Calculated properties

- ZrSi2 in Cmcm, dissolved Ta, rich limits set by the pure elements or spontaneous vacancies, ignoring other compounds: RPBE on r2SCAN geometries (remark: the same calculation in r2SCAN missed its lab check) equilibrium activation energy of diffusion by Zr vacancies, from its most stable site (Zr-rich) 8.03 eV, equilibrium activation energy of diffusion by Zr vacancies, from its most stable site (Si-rich) 6.11 eV
- α-quartz silica in No. 154, nearest-neighbor Mg(Si)–Li(i) pair, spin state with total moment 1 μB for defect charge 0 and 0 μB for defect charge -1: DD-r2SCAN + one-dimensional multiphonon theory with HSE06 coupling (remark: from an extrapolated curve; other routes probably dominate; such values missed their lab check badly, and real capture can be far faster) direct multiphonon capture cross-section at 300 K (hole capture at charge -1) 3.4e-20 cm²
- bare Au(111) substrate, ordered monolayer of the alcohol C18H38O (R-OH → RO* + ½ H2, R = octadecyl), Γ = 5.49 molecules nm⁻², 2/cell: r2SCAN+rVV10 on rev-vdW-DF2 geometries (remark: not checked against measurements; without the herringbone reconstruction) reaction energy per molecule (from the uncoated surface and the gas, negative if favourable) -0.70 eV, work function of the uncoated surface 5.28 eV
- hydroxylated wurtzite ZnO(0001), with 5.6 bridging OH per nm², Ti atom (in C9H21O3Ti; bonded to 3 O, and to 2 O of the surface) of the adsorbed product of the step O-H* + Ti(OiPr)4 → O-Ti(OiPr)3* + iPrOH, coverage 0.92 per nm²: r2SCAN on r2SCAN+rVV10 geometries (remark: the slab has an unscreened polarization field; the product may have lower forms) Bader charge of Ti (ground state) 2.23 e, Bader charge of Ti (with the core hole, counting its charge) 2.02 e, adsorbate's gain of Bader electrons with the core hole (which overstates the charge transfer) 0.54
- monoclinic arsenic triselenide, point defect I(Se), occupying 4e with 2 As neighbours at an average 2.43 Å: HSE06 (remark: a charge may not be stable; this method missed its lab check) transition level above valence band (+1/0) 1.16 eV, transition level below conduction band (+1/0) 0.87 eV, transition level above valence band (0/-1) 1.71 eV, transition level below conduction band (0/-1) 0.32 eV
- amorphous Ga-Zn-O with Ga:Zn = 5:1, Ga atom (neighbours O at 1.82, 1.83, 1.87 and 1.92 Å; nearest metal Ga at 2.98 Å; 2.06 Å from the defect) at an O vacancy (charge +2; the missing O was bonded to 3 Ga; nearest metals Ga at 2.0 Å, Ga at 2.1 Å, Ga at 2.7 Å, Ga at 2.9 Å and Ga at 3.3 Å): r2SCAN (remark: such values missed their lab check; a learned potential made the glass; includes a lasting rearrangement of the glass) quadrupole coupling C_Q of ⁷¹Ga 35.2 MHz, field-gradient asymmetry η 0.24
- Ni(CH2CHCH2)2/CH3OH thermal ALD process for Ni on Ni(111), doses: 10 Pa for 2 s then 100 Pa for 10 s, with 5 s purges: a mean-field microkinetic model on optB88-vdW//rev-vdW-DF2 (worse than guessing on published processes) (remark: this model missed its lab check; the model has no sink for the precursor's carbon, so any that stays limits growth; no growth of Ni, with solid C favoured; that may be false, as this functional puts deposition too far uphill) net Ni growth per cycle (100 °C) 0.0084 atoms/nm²
- amorphous In-Ga-Zn oxide (In:Ga:Zn = 1:3:6), O atom (of those within 4 Å) whose 1s level changes most at interstitial H (charge -1): LAK on r2SCAN geometries (remark: such values missed their lab check; a learned potential made the glass; some sites include a lasting rearrangement of the glass; most sites probably have a lower form) size of the quadrupole coupling C_Q of ¹⁷O (mean over 32 sites) 3.58 MHz, size of the quadrupole coupling C_Q of ¹⁷O (lowest of 32 sites) 1.18 MHz, size of the quadrupole coupling C_Q of ¹⁷O (highest of 32 sites) 5.49 MHz, scatter (1σ) of the size of the quadrupole coupling C_Q of ¹⁷O (over 32 sites) 1.12 MHz, size of the quadrupole coupling C_Q of ¹⁷O (mean over the 5 sites where it's bonded to 2 Ga and 1 Zn) 4.42 MHz, size of the quadrupole coupling C_Q of ¹⁷O (mean over the 9 sites where it's bonded to 1 Ga and 2 Zn) 4.28 MHz
- hydroxylated monoclinic HfO2(-111), with 2.3 terminal OH and 2.3 bridging OH per nm², O atom (in C3H8AlO2; bonded to C and Al, and to Hf of the surface) of the adsorbed product of the step O-AlMe(OiPr)* + H2O → O-Al(OH)(OiPr)* + CH4 (earlier: AlMe2(OiPr) monomer binds at O-H and loses Me as CH4), coverage 0.76 per nm²: HSE06 ΔSCF on r2SCAN+rVV10 geometries (remark: its lab check passed, but had no case like this; the product may have lower forms) core-level O 1s binding energy (from the vacuum level of the adsorbate-free surface, calibrated to one measured line) 536.76 eV, core-level O 1s binding-energy shift (relative to the substrate's own line) 1.56 eV
- GaMe3 adsorbed on GaN(0001), with H on three in four of the top Ga atoms, coverage 0.95 per nm², reacted: split into GaC2H6 (on H) and CH3 (on Ga), 1 Ga-C bond opened: RPBE-D3//r2SCAN+rVV10 (remark: not checked against measurements; the slab has an unscreened polarization field; other products may be lower) reactive adsorption energy from the gas (negative if exothermic) -1.67 eV
- hydroxylated α-Al2O3(0001), with 5.1 terminal OH and 5.1 bridging OH per nm², C atom (bonded to H and 2 C) of intact adsorbed acetylacetone (enol), coverage 0.73 per nm²: r2SCAN on r2SCAN+rVV10 geometries (remark: a bond of the surface opens) Bader charge of C (ground state) 0.11 e, Bader charge of C (with the core hole, counting its charge) -1.23 e, adsorbate's gain of Bader electrons with the core hole (which overstates the charge transfer) 0.12
- gas-phase addition Mo((CH3)3CN)2Cl2 + H2 → MoH((CH3)3CNH)((CH3)3CN)Cl2: ωB97M-V//ωB97X-D3(BJ) (remark: not checked against measurements) reaction enthalpy at 298 K 6.0 kJ/mol, Gibbs energy of reaction at 100 °C and 1 bar 49.0 kJ/mol, Gibbs energy of reaction at 200 °C and 1 bar 60.9 kJ/mol, Gibbs energy of reaction at 300 °C and 1 bar 72.9 kJ/mol, Gibbs energy of reaction at 400 °C and 1 bar 84.9 kJ/mol
- adsorbate-free Al(111), C atom (bonded to 2 F, and to 2 Al of the surface) of intact adsorbed CF2, θ = 0.91 nm⁻²: r2SCAN ΔSCF on r2SCAN+rVV10 geometries (remark: its lab check passed, but had no case like this; at best metastable, as a reacted form is lower) core-level C 1s binding energy (from the Fermi level, calibrated to one measured line) 286.02 eV
- O_i near the interfaces of the ZrO2/SiO2/Si(001) stack, 0.2 Å into the amorphous SiO2 from interface 3, the second interface of SiO2 with ZrO2, bonded to 1 O + 2 Zr at charge 0, bonded to 2 Zr at charge -2, Fermi level at the VBM of Si, against O2 molecules: r2SCAN (remark: one site in one model; the defect moves or rebonds away from this site; not converged with the cell's size; its depth differs with its charge; not checked against measurements) formation energy (charge -1) 0.08 eV, formation energy (charge -2) -1.42 eV
- gas-phase dissociation Nb(O)H(OiPr)2 → NbH(OiPr)2 + O: r2SCAN-D4//ωB97X-D3(BJ) (remark: not checked against measurements) bond dissociation energy at 0 K 7.77 eV
- TS1 (aqueous Si–Ge cleavage by HF2⁻, SiH2(GeH3)-GeH3 cluster model of SiGe), 2 further explicit waters, etchant at 1 mol/L, associative path; at this point: Si-F forms: ωB97M-V/SMD//B3LYP-D4 Si-Ge Wiberg bond order (bond to the leaving group) 0.98, intrinsic atomic orbital charge on the central Si 0.49 e, intrinsic atomic orbital charge on the leaving Ge 0.20 e, Si-F Wiberg bond order (forming bond) 0.19
- the reaction Cu(hfac)(cod)* → Cu(hfac)* + cod* on Al-terminated θ-CuAl2(001) precovered with 1.6 hfac per nm², 1.83 nm² cell, cod: 1,5-cyclooctadiene, hfac: hexafluoroacetylacetonate: RPBE//rev-vdW-DF2 (remark: the surface itself rearranges; the layer rearranges into a higher form than its reference, and a lower one may exist; an adsorbed state may be short-lived; it may split as it lands; the barrier may be far too high, as the path may not begin at the reactant's lowest pose; further bonds break past the saddle; the reactant is unbound in this method, so this means little) activation barrier from the adsorbed reactant 1.24 eV
- a-HfO2/a-SiO2 stack, Si atom (bonded to 1 H at 1.45 Å and 3 O at 1.63 to 1.64 Å; bonded to the added H; 0.2 Å into the amorphous SiO2 from the interface) at interstitial H (charge -1; 0.4 Å into the amorphous SiO2 from the interface) in a stack: HSE06 ΔSCF (remark: atoms' shifts narrowly missed their lab check; one small model of the interface; includes a wider rearrangement of the stack; the frozen core made Si's shifts 12% too large in test molecules) core-level Si 2p binding-energy shift (relative to the mean line inside the amorphous SiO2 without the defect) -1.18 eV
- otherwise clean GaSb(110), reaction Al(CH3)2* → AlCH3* + CH3* (decomposition of an adsorbed fragment; the group's CH3 moves to a surface Ga atom that is bonded to its site, and its Al atom bonds to a surface Ga atom that is bonded to its site) at two bonded surface atoms (Ga-CH3 and Sb-Al(CH3)2), 1.58 nm² cell: transition-state theory on rev-vdW-DF2//r2SCAN+rVV10 (remark: r2SCAN+rVV10 missed its lab check on barriers; the surface rearranged as it relaxed) log10 of the rate constant of crossing the barrier in s⁻¹ (from the start of the path, 400 °C) 7.3, log10 of the rate constant of crossing the barrier in s⁻¹ (from the start of the path, 550 °C) 8.2, log10 of the rate constant of crossing the barrier in s⁻¹ (from the start of the path, 700 °C) 8.8
- Ni2Si in Pnma, B migration by the interstitial mechanism, at the highest saddle for diffusion within the (100) plane, B next to 4 Ni and 2 Si: r2SCAN Bader charge of B -0.68 e, Bader volume of B 8.1 Å³
- Dy2O3 in Ia-3, Pb on Dy's site, on the 8a site with 6 O neighbours at a mean 2.28 Å: HSE06 (remark: spin-orbit coupling matters here, and is left out; the host's gap may be too narrow; this method missed its lab check; 4f levels left out) transition level above valence band (+1/-1) 2.70 eV, transition level below conduction band (+1/-1) 2.76 eV
- layered hexagonal (held flat) GaN with Ca on 8.33% of the cation sites and Zr on 8.33% of the cation sites, clamped to the wurtzite phase's (0001) plane at +2% biaxial strain, one quasi-random Ga40Ca4Zr4N48 cell: r2SCAN+rVV10 effective coordination number of Ga 3.3, mean bond length of Ga 1.909 Å, effective coordination number of Ca 4.4, mean bond length of Ca 2.233 Å, effective coordination number of Zr 4.3, mean bond length of Zr 2.082 Å
- the aqueous conversion of [Y(C2HO4)(H2O)6]²⁺ (square antiprismatic, singlet, ligand bound by 2 carboxyl O, protonated at carboxyl O) to [Y(C2HO4)(H2O)8]²⁺ (capped square antiprismatic, singlet, ligand bound by 1 carboxyl O, protonated at carboxyl O), balanced by liquid water; ligand, in any protonation state: oxalate: r2SCAN-D4/SMD//B3LYP-D4 with no outer waters (remark: not checked against measurements) standard Gibbs energy change at 25 °C 20.7 kJ/mol
- amorphous In-Zn-O with In:Zn = 1:1, In atom (bonded to 6 O; 2.72 Å from the defect) at interstitial H (charge -1; as a hydroxyl; nearest metals In at 2.5 Å, In at 2.5 Å, In at 2.7 Å, Zn at 2.8 Å and In at 2.9 Å): r2SCAN (remark: such values missed their lab check, which had only other elements; a learned potential made the glass; it may ionize in a larger cell; metals trap two of the electrons, and in HSE06 such forms are almost never as stable as charge +1) quadrupole coupling C_Q of ¹¹⁵In 193 MHz, field-gradient asymmetry η 0.48
- the reaction SiHCl3* → SiCl3* + H* on Rh(100): rev-vdW-DF2 (remark: it probably has a faster way to split; the saddle is mainly another motion than the bond's breaking) Si-H distance in the transition state (breaking bond) 1.48 Å, magnitude of the transition state's imaginary frequency (rigid slab) 25 cm-1, net Bader charge on the adsorbate in the transition state 0.02 e, zero-point correction to the forward barrier 0.00 eV
- cubic boron phosphide, point defect Ni(B), [defect] = 1×10²⁰ cm⁻³, q = +1, ignoring scattering from mobile carriers: r2SCAN + T-matrix and Boltzmann transport (remark: this method missed its lab check on dopants that give free carriers; rough, as its electronic state depends on the k-points) lattice thermal conductivity at 300 K (with only the defect's mass change) 196 W/(m K), lattice thermal conductivity at 300 K (with only the defect's force-constant change) 124 W/(m K)
- dissociation of adsorbed CH3CH(CH3)OH into adsorbed CH3CH(CH2)OH and H on PF3-precovered Ru(0001) (2.9 PF3 per nm²), 1.02 nm² of surface per periodic cell: harmonic transition-state theory on r2SCAN+rVV10//rev-vdW-DF2 (remark: the same calculation in rev-vdW-DF2 missed its lab check on clean surfaces' barriers; may be too fast, as any rise to the separated fragments isn't counted) log10 of the forward rate constant in s⁻¹ (200 °C) 7.9, log10 of the forward rate constant in s⁻¹ (300 °C) 8.6, log10 of the forward rate constant in s⁻¹ (400 °C) 9.1
- Al7BN8 in No. 8, point defect Si(i), chemically ordered alloy: r2SCAN (remark: this charge state isn't settled) distance from the Si atom to its nearest neighbour, N (charge 0) 1.77 Å
- reaction MoH2(EtCp)2* + O* → MoH2(EtCp)* + cyclo[C(CH2CH3)(O)CHCHCHCH]* on Mo(110) precovered with 9.1 O per nm², 1.75 nm² of surface per periodic cell: rev-vdW-DF2 (remark: this method missed its lab check on clean surfaces' barriers; an adsorbate's ring lies on the surface, and has nearly left its metal; the barrier may be too low, as DFT didn't follow the whole path; DFT didn't follow the whole path) activation barrier from the separately adsorbed reactants 1.85 eV
- one N2 molecule on free-standing pristine monolayer InSe: transition-state theory on HSE06-D3(BJ) on r2SCAN+rVV10 geometries (remark: not checked against measurements; bonds of the sheet break open; rough, by a factor of ten or more; no tunnelling) log10 of the rate of crossing the barrier through the sheet in s⁻¹ (per opening, from the gas at 1 bar, 25 °C) -55.2, log10 of the rate of crossing the barrier through the sheet in s⁻¹ (per opening, from the gas at 1 bar, 400 °C) -21.3
- 6-cation-layer CeO2(100) slab (fluorite, Fm-3m) in vacuum, surface oxygen replaced by chlorine (2 Cl per O), 1 O exchanged per side per 29 Å²: HSE06 on r2SCAN+rVV10 geometries (remark: not checked against measurements) surface energy (mean of both faces, relative to the crystal and free HCl and H2O at 0 K) 0.52 J/m², energy relative to the bulk cubic (fluorite, Fm-3m) phase and free HCl and H2O at 0 K 158.6 meV per cation, energy change from the bare film (per O replaced by 2 Cl, taking up HCl and giving off H2O, negative if favorable) -1.866 eV, magnitude of the difference between its faces' vacuum levels 0.00 eV, change in ionisation energy from the bare film (from the bulk band edge, mean of both faces) 1.56 eV
- h-boron nitride in No. 194, nearest-neighbor N(B)–V(B) pair, at the measured lattice, charge +1, spin 1, about C2v symmetry, nucleus: B with 3 N at 1.43 to 1.46 Å, 2.37 Å from the atom with the most spin, mean of 2 alike: DD-PBE0 on HSE06 geometries isotropic ¹¹B hyperfine coupling a -0.65 MHz, axial ¹¹B hyperfine coupling b (A∥ = a + 2b) 1.06 MHz, quadrupole coupling eQVzz/h of ¹¹B 3.46 MHz, net spin on the atom (in its Voronoi cell) 0.040 electrons